formula	system	functional	closest Cu-Si separation at the solute atom [Å]	net atomic charge of the Cu solute (Bader) [e]	on-site moment of the Cu solute by Hirshfeld population analysis [μB]	Voronoi volume of the Cu solute [Å3]
Cu substituting for Si at the Σ13 (510)[001] symmetric tilt grain boundary in diamond-cubic Si	most stable site, charge 0, one solute atom per 1.51 nm²	r2SCAN	2.29	-0.36	0.15	19.4